Relaxed structures from a DFT study of Mn substituting for Co at the Σ9 (221)[1-10] symmetric tilt grain boundary in fluorite CoSi2

They can include metastable forms and reference structures, such as a clean host or a free molecule. Learned potentials proposed many of the starting structures, and made any amorphous part.

A periodic cell (83 Co, 1 Mn and 168 Si atoms), relaxed in r2SCAN with the first 42 atoms held:
252
Lattice="11.276 0 0 0 11.276 0 0 0 24.9794" pbc="T T T"
Si 0.94 6.16 0.242
Si 4.698 6.16 0.242
Si 8.457 6.16 0.242
Co 2.819 4.987 0.597
Co 6.578 4.987 0.597
Co 10.336 4.987 0.597
Si 0.94 3.656 0.816
Si 4.698 3.656 0.816
Si 8.457 3.656 0.816
Si 2.819 9.243 1.074
Si 6.578 9.243 1.074
Si 10.336 9.243 1.074
Co 0.94 8.095 1.354
Co 4.698 8.095 1.354
Co 8.457 8.095 1.354
Si 2.819 6.859 1.876
Si 6.578 6.859 1.876
Si 10.336 6.859 1.876
Si 0.94 1.265 1.994
Si 4.698 1.265 1.994
Si 8.457 1.265 1.994
Si 0.94 6.903 22.986
Si 4.698 6.903 22.986
Si 8.457 6.903 22.986
Si 2.819 1.221 23.104
Si 6.578 1.221 23.104
Si 10.336 1.221 23.104
Co 0.94 2.457 23.626
Co 4.698 2.457 23.626
Co 8.457 2.457 23.626
Si 2.819 3.605 23.905
Si 6.578 3.605 23.905
Si 10.336 3.605 23.905
Si 0.94 9.294 24.164
Si 4.698 9.294 24.164
Si 8.457 9.294 24.164
Co 2.819 10.625 24.382
Co 6.578 10.625 24.382
Co 10.336 10.625 24.382
Si 0.94 0.522 24.738
Si 4.698 0.522 24.738
Si 8.457 0.522 24.738
Co 2.824 0.006 2.098
Co 6.583 0.007 2.102
Co 10.342 0.009 2.098
Si 0.951 9.989 2.715
Si 4.71 9.989 2.714
Si 8.47 9.99 2.712
Si 2.837 4.393 2.753
Si 6.598 4.39 2.752
Si 10.354 4.398 2.758
Co 0.955 3.142 3.109
Co 4.716 3.141 3.109
Co 8.475 3.14 3.112
Si 2.835 1.883 3.562
Si 6.596 1.879 3.582
Si 10.354 1.881 3.583
Si 0.967 7.52 3.622
Si 4.725 7.517 3.62
Si 8.483 7.516 3.618
Co 2.85 6.28 4.076
Co 6.607 6.278 4.074
Co 10.366 6.288 4.085
Si 2.853 10.685 4.407
Si 6.612 10.685 4.411
Si 10.369 10.687 4.41
Si 0.969 5.015 4.503
Si 4.733 5.011 4.502
Si 8.491 5.015 4.503
Co 0.976 9.445 4.89
Co 4.736 9.443 4.888
Co 8.495 9.438 4.882
Si 4.748 2.544 5.357
Si 8.504 2.546 5.364
Si 0.983 2.555 5.359
Si 2.858 8.178 5.375
Si 6.619 8.177 5.368
Si 10.377 8.178 5.395
Co 2.865 1.285 5.752
Co 6.623 1.276 5.782
Co 10.388 1.281 5.784
Si 0.986 0.025 6.244
Si 4.752 0.024 6.238
Si 8.508 0.025 6.228
Si 2.883 5.648 6.268
Si 6.642 5.655 6.273
Si 10.399 5.691 6.292
Co 0.996 4.407 6.734
Co 4.772 4.388 6.731
Co 8.533 4.402 6.731
Si 2.885 3.152 7.135
Si 1.012 8.821 7.099
Si 4.758 8.816 7.101
Si 8.515 8.803 7.084
Si 6.661 3.133 7.162
Si 10.404 3.136 7.167
Co 2.889 7.532 7.585
Co 6.638 7.556 7.581
Co 10.414 7.595 7.638
Si 2.88 0.702 7.928
Si 6.657 0.663 8.005
Si 10.399 0.665 7.999
Si 1.009 6.303 8.047
Si 4.773 6.286 8.046
Si 8.532 6.308 8.034
Co 8.524 10.668 8.428
Co 1.043 10.696 8.484
Co 4.719 10.71 8.486
Si 1.035 3.832 8.925
Si 4.825 3.785 8.925
Si 8.584 3.811 8.924
Si 2.897 9.384 8.855
Si 6.635 9.435 8.864
Si 10.422 9.479 8.928
Co 2.915 2.531 9.402
Co 6.759 2.523 9.448
Co 10.447 2.511 9.483
Si 1.006 1.344 9.707
Si 4.87 1.35 9.747
Si 6.662 6.946 9.746
Si 8.591 1.222 9.848
Si 2.91 6.962 9.768
Si 10.431 7.025 9.796
Mn 2.839 0.098 10.339
Co 1.018 5.744 10.329
Co 4.791 5.673 10.297
Co 8.588 5.744 10.293
Si 2.908 4.457 10.476
Si 6.714 4.469 10.494
Si 10.436 4.477 10.476
Si 1.004 10.03 10.637
Si 4.876 9.995 10.636
Si 8.49 10.005 10.556
Co 6.678 8.772 11.145
Co 2.891 8.854 11.139
Si 4.761 7.64 11.433
Si 0.958 7.721 11.48
Si 8.607 7.698 11.456
Co 10.386 9.164 11.507
Si 6.797 1.914 11.694
Si 3.012 2.04 11.673
Si 10.388 2.062 11.726
Co 4.923 0.635 11.854
Co 8.859 0.375 12.005
Si 6.812 10.726 12.291
Si 11.126 11.129 12.441
Si 3.262 10.601 12.459
Si 2.754 5.045 12.735
Si 10.302 5.039 12.739
Si 6.526 5.028 12.751
Co 8.425 6.222 13.047
Co 0.898 6.245 13.078
Co 4.644 6.211 13.078
Si 6.546 7.537 13.298
Si 2.798 7.567 13.304
Si 0.885 1.894 13.438
Si 10.305 7.549 13.359
Si 8.462 1.92 13.57
Si 4.696 1.962 13.568
Co 2.747 3.036 13.764
Co 6.584 3.083 13.851
Co 10.321 3.118 13.865
Si 4.652 4.32 14.339
Si 10.171 9.915 14.261
Si 0.91 4.35 14.359
Si 8.435 4.354 14.357
Si 6.482 9.949 14.482
Si 2.67 9.964 14.554
Co 0.806 11.207 14.568
Co 4.581 11.194 14.554
Co 8.343 11.197 14.637
Si 2.72 1.221 15.191
Si 6.502 1.218 15.219
Si 10.259 1.218 15.221
Si 0.874 6.842 15.231
Si 4.63 6.835 15.221
Si 8.401 6.841 15.208
Co 2.747 8.085 15.607
Co 6.508 8.077 15.586
Co 10.263 8.107 15.596
Si 2.764 3.718 16.06
Si 6.54 3.727 16.096
Si 10.297 3.731 16.103
Si 4.624 9.346 16.07
Si 0.819 9.356 16.073
Si 8.389 9.351 16.073
Co 4.642 4.947 16.528
Co 8.415 4.972 16.55
Co 0.899 4.968 16.552
Si 0.87 0.573 16.905
Si 4.636 0.569 16.891
Si 8.397 0.567 16.912
Si 2.775 6.226 16.992
Si 6.524 6.22 16.983
Si 10.292 6.235 16.985
Co 2.758 1.823 17.355
Co 6.514 1.824 17.379
Co 10.278 1.827 17.384
Si 2.764 8.715 17.843
Si 6.531 8.712 17.832
Si 10.284 8.721 17.841
Si 0.891 3.091 17.877
Si 4.642 3.084 17.873
Si 8.403 3.09 17.873
Co 4.65 9.984 18.246
Co 0.892 9.988 18.257
Co 8.406 9.98 18.263
Si 0.905 5.613 18.745
Si 4.661 5.607 18.73
Si 8.424 5.614 18.747
Si 2.774 11.241 18.712
Si 6.529 11.235 18.716
Si 10.287 11.234 18.718
Co 2.787 6.866 19.214
Co 6.54 6.863 19.206
Co 10.303 6.87 19.21
Si 2.784 2.488 19.576
Si 6.544 2.492 19.588
Si 10.304 2.496 19.592
Si 0.907 8.136 19.623
Si 4.664 8.136 19.621
Si 8.419 8.13 19.625
Co 0.911 3.752 20.092
Co 4.665 3.751 20.087
Co 8.425 3.753 20.09
Si 0.914 10.625 20.477
Si 4.672 10.623 20.47
Si 8.431 10.625 20.479
Si 2.792 5.003 20.567
Si 6.547 5.002 20.563
Si 10.309 5.004 20.563
Co 2.796 0.615 20.904
Co 6.553 0.613 20.908
Co 10.312 0.614 20.908
Si 0.919 1.845 21.367
Si 4.675 1.846 21.366
Si 8.434 1.846 21.366
Si 2.807 7.496 21.399
Si 6.564 7.495 21.394
Si 10.324 7.497 21.397
Co 0.927 8.766 21.867
Co 4.685 8.766 21.865
Co 8.443 8.764 21.866
Si 2.804 10.012 22.233
Si 6.562 10.009 22.235
Si 10.321 10.008 22.234
Si 0.931 4.34 22.258
Si 4.688 4.338 22.255
Si 8.447 4.339 22.257
Co 2.815 5.636 22.874
Co 6.573 5.635 22.869
Co 10.332 5.636 22.869

A periodic cell (84 Co and 168 Si atoms), relaxed in r2SCAN with the first 42 atoms held:
252
Lattice="11.276 0 0 0 11.276 0 0 0 24.9794" pbc="T T T"
Si 0.94 6.16 0.242
Si 4.698 6.16 0.242
Si 8.457 6.16 0.242
Co 2.819 4.987 0.597
Co 6.578 4.987 0.597
Co 10.336 4.987 0.597
Si 0.94 3.656 0.816
Si 4.698 3.656 0.816
Si 8.457 3.656 0.816
Si 2.819 9.243 1.074
Si 6.578 9.243 1.074
Si 10.336 9.243 1.074
Co 0.94 8.095 1.354
Co 4.698 8.095 1.354
Co 8.457 8.095 1.354
Si 2.819 6.859 1.876
Si 6.578 6.859 1.876
Si 10.336 6.859 1.876
Si 0.94 1.265 1.994
Si 4.698 1.265 1.994
Si 8.457 1.265 1.994
Si 0.94 6.903 22.986
Si 4.698 6.903 22.986
Si 8.457 6.903 22.986
Si 2.819 1.221 23.104
Si 6.578 1.221 23.104
Si 10.336 1.221 23.104
Co 0.94 2.457 23.626
Co 4.698 2.457 23.626
Co 8.457 2.457 23.626
Si 2.819 3.605 23.905
Si 6.578 3.605 23.905
Si 10.336 3.605 23.905
Si 0.94 9.294 24.164
Si 4.698 9.294 24.164
Si 8.457 9.294 24.164
Co 2.819 10.625 24.382
Co 6.578 10.625 24.382
Co 10.336 10.625 24.382
Si 0.94 0.522 24.738
Si 4.698 0.522 24.738
Si 8.457 0.522 24.738
Co 2.824 0.006 2.093
Co 6.583 0.006 2.103
Co 10.342 0.008 2.1
Si 0.95 9.989 2.718
Si 4.709 9.989 2.713
Si 8.469 9.99 2.712
Si 2.835 4.392 2.752
Si 6.597 4.391 2.753
Si 10.35 4.401 2.758
Co 0.95 3.145 3.105
Co 4.717 3.142 3.106
Co 8.473 3.14 3.113
Si 2.832 1.885 3.557
Si 6.595 1.88 3.582
Si 10.352 1.88 3.585
Si 0.965 7.524 3.625
Si 4.721 7.518 3.62
Si 8.48 7.516 3.619
Co 2.846 6.279 4.073
Co 6.602 6.278 4.074
Co 10.364 6.291 4.087
Si 2.849 10.691 4.404
Si 6.61 10.686 4.411
Si 10.365 10.688 4.41
Si 0.965 5.014 4.506
Si 4.73 5.009 4.505
Si 8.487 5.016 4.501
Co 4.731 9.446 4.889
Co 8.491 9.439 4.882
Co 0.973 9.451 4.899
Si 4.742 2.543 5.352
Si 8.501 2.545 5.364
Si 0.977 2.556 5.351
Si 2.853 8.177 5.369
Si 6.615 8.176 5.365
Si 10.374 8.18 5.396
Co 2.857 1.292 5.741
Co 6.617 1.276 5.785
Co 10.386 1.278 5.788
Si 4.741 0.029 6.234
Si 8.503 0.026 6.226
Si 0.986 0.03 6.256
Si 2.874 5.64 6.262
Si 6.632 5.653 6.274
Si 10.396 5.694 6.294
Co 0.989 4.399 6.737
Co 4.759 4.379 6.737
Co 8.527 4.405 6.727
Si 2.875 3.143 7.145
Si 1.009 8.828 7.107
Si 4.748 8.813 7.098
Si 8.509 8.803 7.083
Si 6.656 3.136 7.163
Si 10.392 3.135 7.167
Co 2.88 7.52 7.569
Co 6.629 7.56 7.578
Co 10.411 7.605 7.64
Si 2.878 0.705 7.902
Si 6.652 0.667 8.008
Si 10.393 0.67 8.004
Si 1 6.301 8.04
Si 4.764 6.286 8.037
Si 8.526 6.313 8.03
Co 8.521 10.671 8.427
Co 1.06 10.717 8.524
Co 4.702 10.717 8.49
Si 2.898 9.37 8.823
Si 1.019 3.824 8.925
Si 4.804 3.775 8.928
Si 8.568 3.818 8.922
Si 6.63 9.437 8.863
Si 10.415 9.481 8.939
Co 2.888 2.48 9.439
Co 6.747 2.532 9.447
Co 10.422 2.518 9.479
Si 0.968 1.345 9.742
Si 4.88 1.353 9.736
Si 6.651 6.944 9.744
Si 8.57 1.227 9.85
Si 2.898 6.965 9.756
Si 10.419 7.029 9.799
Co 2.83 0.096 10.33
Co 1.013 5.746 10.316
Co 4.77 5.677 10.283
Co 8.576 5.744 10.285
Si 2.895 4.45 10.475
Si 6.697 4.477 10.49
Si 10.425 4.484 10.473
Si 4.882 9.99 10.628
Si 8.476 10.005 10.556
Si 0.974 10.042 10.654
Co 6.669 8.77 11.141
Co 2.874 8.899 11.099
Si 4.741 7.647 11.422
Si 0.956 7.723 11.47
Si 8.582 7.683 11.459
Co 10.359 9.129 11.503
Si 6.756 1.908 11.699
Si 2.98 2.084 11.698
Si 10.365 2.054 11.717
Co 4.826 0.637 11.838
Co 8.804 0.383 12.007
Si 6.744 10.723 12.277
Si 11.082 11.12 12.425
Si 3.222 10.572 12.478
Si 2.77 5.033 12.732
Si 10.324 5.035 12.738
Si 6.533 5.024 12.752
Co 8.44 6.204 13.05
Co 4.65 6.219 13.071
Co 0.919 6.252 13.072
Si 6.561 7.53 13.289
Si 2.809 7.571 13.303
Si 0.901 1.89 13.417
Si 10.31 7.541 13.357
Si 8.46 1.919 13.58
Si 4.695 1.958 13.576
Co 2.755 3.046 13.796
Co 6.582 3.078 13.85
Co 10.335 3.107 13.852
Si 4.661 4.327 14.341
Si 10.182 9.908 14.266
Si 8.443 4.341 14.355
Si 0.915 4.353 14.358
Si 6.504 9.948 14.482
Co 0.824 11.206 14.538
Si 2.691 9.966 14.584
Co 4.599 11.188 14.561
Co 8.363 11.199 14.657
Si 2.732 1.22 15.197
Si 6.511 1.214 15.222
Si 10.275 1.214 15.219
Si 0.883 6.838 15.231
Si 4.641 6.831 15.221
Si 8.411 6.833 15.206
Co 2.757 8.079 15.61
Co 6.521 8.071 15.58
Co 10.272 8.101 15.597
Si 2.77 3.719 16.073
Si 6.546 3.724 16.096
Si 10.307 3.725 16.096
Si 4.644 9.337 16.074
Si 8.4 9.346 16.077
Si 0.825 9.351 16.067
Co 4.651 4.947 16.531
Co 8.424 4.964 16.547
Co 0.904 4.967 16.553
Si 0.88 0.57 16.899
Si 4.646 0.566 16.895
Si 8.407 0.566 16.919
Si 2.781 6.222 16.994
Si 6.535 6.216 16.982
Si 10.297 6.231 16.986
Co 2.766 1.817 17.36
Co 6.522 1.822 17.382
Co 10.291 1.823 17.381
Si 2.772 8.711 17.845
Si 6.54 8.707 17.83
Si 10.29 8.717 17.841
Si 0.899 3.09 17.879
Si 4.649 3.082 17.875
Si 8.412 3.085 17.872
Co 4.658 9.978 18.247
Co 0.899 9.986 18.251
Co 8.412 9.977 18.266
Si 0.91 5.611 18.746
Si 4.668 5.606 18.732
Si 8.431 5.611 18.745
Si 2.782 11.235 18.715
Si 6.536 11.232 18.718
Si 10.293 11.231 18.718
Co 2.792 6.864 19.215
Co 6.546 6.861 19.206
Co 10.308 6.868 19.211
Si 2.789 2.487 19.578
Si 6.549 2.491 19.59
Si 10.31 2.494 19.59
Si 0.912 8.135 19.623
Si 4.67 8.132 19.623
Si 8.424 8.127 19.627
Co 0.915 3.751 20.093
Co 4.669 3.75 20.088
Co 8.431 3.751 20.089
Si 0.918 10.623 20.473
Si 4.676 10.621 20.47
Si 8.434 10.624 20.48
Si 2.796 5.002 20.568
Si 6.552 5 20.563
Si 10.313 5.003 20.564
Co 2.799 0.613 20.905
Co 6.556 0.612 20.909
Co 10.316 0.613 20.908
Si 0.922 1.844 21.368
Si 4.678 1.845 21.366
Si 8.437 1.844 21.366
Si 2.809 7.496 21.399
Si 6.566 7.494 21.394
Si 10.326 7.496 21.398
Co 0.928 8.765 21.866
Co 4.688 8.765 21.865
Co 8.445 8.764 21.867
Si 2.807 10.011 22.233
Si 6.564 10.008 22.235
Si 10.323 10.008 22.235
Si 0.932 4.339 22.258
Si 4.689 4.338 22.256
Si 8.448 4.338 22.256
Co 2.816 5.636 22.873
Co 6.574 5.634 22.868
Co 10.332 5.635 22.869

A periodic cell (83 Co, 1 Mn and 168 Si atoms), relaxed in r2SCAN with the first 42 atoms held:
252
Lattice="11.276 0 0 0 11.276 0 0 0 24.9794" pbc="T T T"
Si 0.94 6.16 0.242
Si 4.698 6.16 0.242
Si 8.457 6.16 0.242
Co 2.819 4.987 0.597
Co 6.578 4.987 0.597
Co 10.336 4.987 0.597
Si 0.94 3.656 0.816
Si 4.698 3.656 0.816
Si 8.457 3.656 0.816
Si 2.819 9.243 1.074
Si 6.578 9.243 1.074
Si 10.336 9.243 1.074
Co 0.94 8.095 1.354
Co 4.698 8.095 1.354
Co 8.457 8.095 1.354
Si 2.819 6.859 1.876
Si 6.578 6.859 1.876
Si 10.336 6.859 1.876
Si 0.94 1.265 1.994
Si 4.698 1.265 1.994
Si 8.457 1.265 1.994
Si 0.94 6.903 22.986
Si 4.698 6.903 22.986
Si 8.457 6.903 22.986
Si 2.819 1.221 23.104
Si 6.578 1.221 23.104
Si 10.336 1.221 23.104
Co 0.94 2.457 23.626
Co 4.698 2.457 23.626
Co 8.457 2.457 23.626
Si 2.819 3.605 23.905
Si 6.578 3.605 23.905
Si 10.336 3.605 23.905
Si 0.94 9.294 24.164
Si 4.698 9.294 24.164
Si 8.457 9.294 24.164
Co 2.819 10.625 24.382
Co 6.578 10.625 24.382
Co 10.336 10.625 24.382
Si 0.94 0.522 24.738
Si 4.698 0.522 24.738
Si 8.457 0.522 24.738
Co 2.82 0.006 2.093
Co 6.58 0.005 2.102
Co 10.336 0.004 2.102
Si 2.82 4.383 2.747
Si 6.581 4.384 2.748
Si 10.337 4.382 2.747
Si 0.94 9.986 2.713
Si 4.7 9.99 2.697
Si 8.459 9.983 2.715
Co 0.941 3.134 3.109
Co 4.701 3.135 3.105
Co 8.459 3.134 3.114
Si 2.82 1.871 3.574
Si 6.582 1.871 3.576
Si 10.338 1.87 3.578
Si 0.938 7.499 3.608
Si 4.702 7.495 3.608
Si 8.46 7.498 3.609
Co 2.818 6.266 4.071
Co 6.583 6.265 4.077
Co 10.338 6.265 4.076
Si 2.819 10.667 4.399
Si 6.584 10.667 4.405
Si 10.338 10.663 4.408
Si 0.939 4.997 4.498
Si 4.702 4.998 4.494
Si 8.463 4.997 4.503
Co 0.942 9.415 4.88
Co 4.704 9.42 4.856
Co 8.459 9.411 4.884
Si 4.703 2.514 5.34
Si 0.947 2.522 5.356
Si 8.465 2.523 5.363
Si 6.59 8.149 5.376
Si 2.815 8.153 5.362
Si 10.338 8.151 5.378
Co 2.828 1.255 5.766
Co 6.581 1.257 5.772
Co 10.348 1.254 5.77
Si 0.947 0.003 6.235
Si 4.707 0.009 6.219
Si 8.466 0.007 6.217
Si 2.819 5.625 6.254
Si 6.592 5.634 6.267
Si 10.344 5.625 6.264
Co 0.95 4.371 6.728
Co 4.706 4.353 6.714
Co 8.464 4.378 6.737
Si 4.705 8.782 7.005
Si 2.825 3.104 7.139
Si 6.591 3.109 7.142
Si 10.347 3.112 7.14
Si 0.931 8.753 7.072
Si 8.469 8.762 7.094
Co 2.836 7.505 7.589
Co 6.56 7.517 7.62
Co 10.338 7.498 7.599
Si 6.591 0.643 7.996
Si 10.372 0.644 7.994
Si 2.841 0.652 7.983
Si 0.941 6.248 8.04
Si 4.705 6.18 8.01
Si 8.464 6.252 8.069
Co 0.962 10.631 8.444
Co 4.713 10.617 8.423
Co 8.495 10.666 8.414
Si 2.791 9.451 8.753
Si 0.967 3.764 8.924
Si 4.707 3.761 8.922
Si 8.473 3.758 8.934
Si 10.343 9.406 8.869
Si 6.665 9.457 8.854
Mn 4.664 8.168 9.345
Co 2.84 2.484 9.409
Co 6.576 2.502 9.402
Co 10.371 2.505 9.396
Si 8.475 1.268 9.748
Si 2.778 6.862 9.73
Si 0.956 1.245 9.775
Si 4.72 1.242 9.765
Si 6.658 6.879 9.786
Si 10.35 6.919 9.772
Co 4.699 5.685 10.335
Co 8.484 5.622 10.394
Co 0.972 5.67 10.386
Si 2.849 4.358 10.513
Si 6.572 4.378 10.516
Si 10.378 4.376 10.517
Si 0.991 9.994 10.605
Si 8.492 10.039 10.615
Si 4.745 10.089 10.626
Co 6.576 8.803 11.096
Co 10.377 8.795 11.139
Si 1.059 7.721 11.396
Si 8.482 7.668 11.422
Si 4.659 7.72 11.535
Si 2.836 1.925 11.705
Si 6.561 1.933 11.684
Si 10.388 1.935 11.677
Co 0.99 0.546 11.917
Co 4.683 0.556 11.932
Co 8.479 0.641 11.887
Si 2.829 10.559 12.209
Si 6.646 10.718 12.265
Si 10.332 10.729 12.257
Si 2.816 5.087 12.739
Si 6.579 5.127 12.748
Si 10.367 5.135 12.742
Co 0.979 6.342 13.077
Co 4.67 6.303 13.097
Co 8.469 6.29 13.097
Si 6.603 7.619 13.297
Si 10.341 7.621 13.31
Si 8.474 2.038 13.548
Si 2.82 7.585 13.465
Si 0.958 1.994 13.558
Si 4.707 1.999 13.573
Co 2.829 3.161 13.841
Co 6.578 3.174 13.828
Co 10.367 3.177 13.822
Si 0.955 4.425 14.348
Si 4.702 4.409 14.364
Si 8.472 4.405 14.354
Si 2.83 10.009 14.474
Si 6.578 10.025 14.508
Si 10.353 10.015 14.496
Co 8.468 0.001 14.579
Co 0.937 0.001 14.659
Co 4.716 0.006 14.666
Si 2.825 1.277 15.217
Si 6.593 1.297 15.213
Si 10.343 1.298 15.208
Si 8.473 6.891 15.243
Si 0.952 6.894 15.259
Si 4.704 6.888 15.269
Co 6.587 8.135 15.591
Co 10.347 8.137 15.602
Co 2.831 8.145 15.664
Si 2.828 3.766 16.102
Si 6.588 3.773 16.098
Si 10.349 3.774 16.093
Si 0.951 9.405 16.085
Si 4.705 9.405 16.085
Si 8.465 9.404 16.061
Co 0.951 5.005 16.553
Co 4.707 5.001 16.563
Co 8.467 5.003 16.553
Si 0.945 0.618 16.924
Si 4.708 0.619 16.928
Si 8.466 0.614 16.898
Si 2.828 6.261 17.012
Si 6.587 6.268 16.992
Si 10.345 6.267 16.993
Co 2.824 1.865 17.388
Co 6.593 1.869 17.381
Co 10.337 1.871 17.376
Si 6.584 8.747 17.845
Si 10.344 8.749 17.849
Si 0.944 3.126 17.879
Si 4.707 3.122 17.882
Si 8.464 3.129 17.882
Si 2.825 8.757 17.886
Co 8.462 10.016 18.249
Co 0.939 10.019 18.273
Co 4.711 10.017 18.272
Si 10.336 -0.001 18.713
Si 2.824 11.268 18.718
Si 6.587 11.274 18.715
Si 0.945 5.637 18.756
Si 4.704 5.638 18.76
Si 8.463 5.638 18.752
Co 2.824 6.89 19.23
Co 6.584 6.893 19.214
Co 10.341 6.893 19.215
Si 2.822 2.517 19.599
Si 6.584 2.515 19.595
Si 10.339 2.515 19.593
Si 0.941 8.159 19.631
Si 4.705 8.158 19.631
Si 8.461 8.163 19.622
Co 0.941 3.772 20.097
Co 4.704 3.771 20.099
Co 8.461 3.776 20.098
Si 0.94 10.642 20.488
Si 4.702 10.641 20.489
Si 8.459 10.639 20.475
Si 2.821 5.019 20.573
Si 6.581 5.024 20.569
Si 10.338 5.024 20.57
Co 2.821 0.629 20.91
Co 6.581 0.628 20.909
Co 10.336 0.629 20.908
Si 0.939 1.86 21.367
Si 4.7 1.859 21.368
Si 8.457 1.861 21.366
Si 2.821 7.508 21.412
Si 6.58 7.508 21.403
Si 10.338 7.508 21.404
Co 0.94 8.774 21.873
Co 4.699 8.773 21.873
Co 8.458 8.773 21.868
Si 2.819 10.021 22.234
Si 6.579 10.02 22.233
Si 10.335 10.021 22.233
Si 0.94 4.345 22.264
Si 4.7 4.345 22.265
Si 8.458 4.346 22.264
Co 2.819 5.639 22.879
Co 6.578 5.641 22.875
Co 10.337 5.641 22.876
